BLYP predicts that iridium at the tin position (Ir_{Sn}) in alpha-SnS (substituted fraction x = 1/16) (remark: doubtful: it includes the strain energy of another functional's geometry) has a substitution energy of 2.37 eV.
DFT-HSE06 predicts that antimony at the bismuth position (Sb_{Bi}) in rhombohedral BiRhF6 (R-3) (substituted fraction x = 1/4) (remark: doubtful: it includes the strain energy of another functional's geometry) has a substitution energy of 0.76 eV.
DFT (LDA) gives silicon at the cobalt position (Si_{Co}) in tetragonal Ta2Co (I4/mcm) (substituted fraction x = 1/8) (remark: doubtful: it includes the strain energy of another functional's geometry) a substitution energy of -0.73 eV.
mBEEF gives tungsten at the niobium position (W_{Nb}) (next to 4 Mo and 4 Rh) in orthorhombic Nb4Mo3Rh (Pmmm) (substituted fraction x = 1/16) (remark: doubtful: it includes the strain energy of another functional's geometry) a substitution energy of 0.78 eV.
DFT (LDA) gives iodine at the sulfur position (I_{S}) in monoclinic Zn3SSe2 (Cc) (substituted fraction x = 1/6) (remark: doubtful: it includes the strain energy of another functional's geometry) a substitution energy of 2.36 eV.
r2SCAN+SOC predicts that zinc at the gallium position (Zn_{Ga}) (site 3 of 3) in monoclinic ScRh6Ga5 (C2/m) (substituted fraction x = 1/15) (remark: doubtful: it includes the strain energy of another functional's geometry) has a substitution energy of -0.03 eV.
r2SCAN+rVV10 predicts that iron at the cobalt position (Fe_{Co}) in hexagonal Ta9Co2S6 (P-62m) (substituted fraction x = 1/4) has a substitution energy of 0.47 eV.
rev-vdW-DF2 predicts that Cl substituting for Se in NbMoS3Se (P1) (1 in 6) (remark: doubtful: it includes the strain energy of another functional's geometry) has a substitution energy of -1.19 eV.
PET-OMat-S (machine-learned potential) gives Hg substituting for Al (site 3 of 8) in Ti2TaMoAl8 (Pmm2) (1 in 16) a substitution energy of 1.44 eV.
BEEF-vdW predicts that cadmium at the scandium position (Cd_{Sc}) (site 2 of 2) in tetragonal Sc3ZrGa12 (P4/mmm) (substituted fraction x = 1/6) (remark: doubtful: it includes the strain energy of another functional's geometry) has a substitution energy of 2.81 eV.
r2SCAN+D3(BJ) predicts that Re substituting for Mg in wurtzite MgTe (P63mc) (1 in 24) (remark: doubtful: it includes the strain energy of another functional's geometry) has a substitution energy of 5.59 eV.
MACE-MPA-0+D3(BJ) (machine-learned potential) predicts that sulfur at the tellurium position (S_{Te}) in rhombohedral Sb2Se2Te (R3m) (substituted fraction x = 1/7) has a substitution energy of -0.17 eV.
DFT-HSE06 gives W substituting for Zr in ScZrGa4 (F-43m) (1 in 4) a substitution energy of 2.77 eV.
MACE-MPA-0 (machine-learned potential) gives sulfur at the bismuth position (S_{Bi}) in tetragonal InBi (P4/nmm) (substituted fraction x = 1/16) a substitution energy of -0.55 eV.
DFT-PBEsol gives molybdenum at the titanium position (Mo_{Ti}) in tetragonal TiMn2Pt (P4/mmm) (substituted fraction x = 1/8) a substitution energy of 0.83 eV.
optB88-vdW predicts that silicon at the carbon position (Si_{C}) in trigonal Nb2CSSe (P3m1) (substituted fraction x = 1/7) (remark: doubtful: it includes the strain energy of another functional's geometry) has a substitution energy of 2.18 eV.
DFT-HSE06 predicts that germanium at the arsenic position (Ge_{As}) (site 2 of 3) in monoclinic In5PAs3Sb (C2) (substituted fraction x = 1/9) has a substitution energy of 1.66 eV.
r2SCAN+SOC predicts that nitrogen at the carbon position (N_{C}) (site 2 of 6) in rhombohedral Al4Hf2ZrC6 (R3m) (substituted fraction x = 1/24) (remark: doubtful: it includes the strain energy of another functional's geometry) has a substitution energy of -3.36 eV.
DFT-r2SCAN predicts that nitrogen at the sulfur position (N_{S}) (site 3 of 3) in monoclinic Cd5S3Te2 (Cm) (substituted fraction x = 1/9) has a substitution energy of 3.81 eV.
DFT-r2SCAN gives Zr substituting for Ti (8-fold site) in Ti5NiSb3 (P63/mcm) (1 in 20) a substitution energy of 0.00 eV.
r2SCAN+rVV10 predicts that B substituting for Zn in LiNbO3-type ZnSnO3 (R3c) (1 in 8) has a substitution energy of 0.51 eV.
rVV10 gives bromine at the sulfur position (Br_{S}) (site 1 of 2) in trigonal SnPtS2Te2 (P3m1) (substituted fraction x = 1/8) (remark: doubtful: it relaxed to a cell whose proportions differ from the given one's by over 8%) a substitution energy of -0.44 eV.
SevenNet-l3i5+D3(BJ) (machine-learned potential) gives antimony at the cadmium position (Sb_{Cd}) (site 5 of 5) in orthorhombic Cd5ZnSe5Te (Pmm2) (substituted fraction x = 1/10) a substitution energy of 1.69 eV.
DFT-HSE06 gives phosphorus at the germanium position (P_{Ge}) (site 4 of 4) in monoclinic Sn5Ge7 (P2) (substituted fraction x = 1/14) (remark: doubtful: it includes the strain energy of another functional's geometry) a substitution energy of 0.49 eV.